Calculated properties

Q: What does rev-vdW-DF2 give for CrS2 (space group P-3m1) (uniaxial strain ε = -1.2% along [1-100])?
A: The mean lateral strain ε_lat is 0.345 %.

Q: What does DFT (PBE) give for Ga5AlP4As2 (space group P3m1) (uniaxial strain ε = -0.8% along [11-20])?
A: The mean lateral strain ε_lat is 0.160 %.

Task: estimate the DFT (PBEsol) result for InGa2Al2N5 (space group R3m) (uniaxial strain ε = +1.5% along [1-100]).
Answer: mean lateral strain ε_lat -0.375 %

Q: What does DFT (PBEsol) give for MgZnSe2 (space group R3m) (uniaxial strain ε = +3% along [0001])?
A: The mean lateral strain ε_lat is -0.794 %.

Task: estimate the PBE+D3(BJ) result for MoW3Te8 (space group Pm) (-2.4% uniaxial strain along [100]) (remark: doubtful: the cells may differ in a second way, such as a distortion that only some of them made, so their differences needn't come from the stated change).
Answer: mean lateral strain ε_lat 1.090 %

Q: What does rev-vdW-DF2 give for GeBi4Te7 (space group P-3m1) (uniaxial strain ε = +2.4% along [11-20])?
A: The mean lateral strain ε_lat is -0.772 %.

Task: estimate the r2SCAN meta-GGA result for Mg2Cd3Te5 (space group R3m) (+1% uniaxial strain along [0001]).
Answer: mean lateral strain ε_lat -0.279 %

Task: estimate the DFT (PBEsol) result for Zn4GeSiO8 (space group I-4) (uniaxial strain ε = +1.5% along [001]).
Answer: mean lateral strain ε_lat -0.597 %

Task: estimate the DFT (PBE) result for Ta5Ge3 (space group I4/mcm) (uniaxial strain ε = -0.5% along [110]).
Answer: mean lateral strain ε_lat 0.144 %

Q: What does DFT (PBE) give for Ni3Hg2Ga (space group P4/mmm) (uniaxial strain ε = +0.75% along [110])?
A: The mean lateral strain ε_lat is -0.283 %.

Q: What does DFT (PBE) give for InAlTe2 (space group R-3m) (uniaxial strain ε = +1.2% along [11-20])?
A: The mean lateral strain ε_lat is -0.441 %.

Q: What does DFT (PBEsol) give for GaAlO3 (space group R3c) (+0.8% uniaxial strain along [0001])?
A: The mean lateral strain ε_lat is -0.163 %.

Task: estimate the r2SCAN meta-GGA result for Al2PSb (space group P3m1) (-1% uniaxial strain along [11-20]).
Answer: mean lateral strain ε_lat 0.228 %

Task: estimate the DFT (PBE) result for WSiC2 (space group P63mc) (uniaxial strain ε = -1.5% along [0001]).
Answer: mean lateral strain ε_lat 0.367 %

Q: What does DFT (PBEsol) give for low-temperature 2H-BaMnO3 (uniaxial strain ε = -0.5% along [0001])?
A: The mean lateral strain ε_lat is 0.036 %.

Q: What does DFT (PBEsol) give for Cs2YAsSe (space group P-6m2) (uniaxial strain ε = +1.6% along [11-20])?
A: The mean lateral strain ε_lat is -0.839 %.

Q: What does DFT (PBE) give for Ba2Mn2Sb2O (space group P63/mmc) (uniaxial strain ε = -1% along [0001])?
A: The mean lateral strain ε_lat is 0.214 %.

Q: What does DFT (PBEsol) give for Li2SrTaNbO7 (space group I4mm) (uniaxial strain ε = -3% along [001])?
A: The mean lateral strain ε_lat is 0.440 %.

Q: What does DFT (PBEsol) give for Li2TaNbO6 (space group R3) (uniaxial strain ε = +1.5% along [1-100])?
A: The mean lateral strain ε_lat is -0.310 %.

Q: What does DFT (PBEsol) give for MgZnO2 (space group R-3m) (uniaxial strain ε = -2% along [0001])?
A: The mean lateral strain ε_lat is 0.498 %.

Q: What does r2SCAN meta-GGA give for Ba4PbTi5O15 (space group P4/mmm) (-1% uniaxial strain along [110])?
A: The mean lateral strain ε_lat is 0.236 %.

Q: What does DFT (PBEsol) give for delafossite PdCoO2 (uniaxial strain ε = -4.5% along [1-100])?
A: The mean lateral strain ε_lat is 1.264 %.

Q: What does DFT (PBE) give for Fe (space group I4/mmm) (uniaxial strain ε = -1.2% along [001])?
A: The mean lateral strain ε_lat is 0.210 %.

Task: estimate the DFT (PBE) result for CdZn2Te3 (space group P3m1) (-2% uniaxial strain along [1-100]).
Answer: mean lateral strain ε_lat 0.584 %

Q: What does PBE+D3(BJ) give for Nb2Mo2SSe7 (space group P3m1) (uniaxial strain ε = +0.8% along [1-100])?
A: The mean lateral strain ε_lat is -0.168 %.

Q: What does DFT (PBEsol) give for BVO4 (space group I-4) (uniaxial strain ε = +0.8% along [110])?
A: The mean lateral strain ε_lat is -0.023 %.

Q: What does DFT (PBEsol) give for Cu8O3S (space group P-42m) (+1% uniaxial strain along [110])?
A: The mean lateral strain ε_lat is -0.509 %.

Q: What does DFT (PBEsol) give for WNbAl10 (space group P312) (uniaxial strain ε = -3% along [0001])?
A: The mean lateral strain ε_lat is 0.780 %.

Q: What does DFT (PBE) give for AuIn (space group P4/mmm) (uniaxial strain ε = +2% along [001])?
A: The mean lateral strain ε_lat is -0.573 %.

Q: What does r2SCAN meta-GGA give for Y2OTe2 (space group P-6m2) (uniaxial strain ε = +1% along [0001])?
A: The mean lateral strain ε_lat is -0.119 %.

Task: estimate the DFT (PBE) result for CaCu5-type GdCo5 (uniaxial strain ε = -1.5% along [0001]).
Answer: mean lateral strain ε_lat 0.585 %

Task: estimate the DFT (PBEsol) result for YLu2F9 (space group P-3m1) (uniaxial strain ε = +2% along [11-20]).
Answer: mean lateral strain ε_lat -0.406 %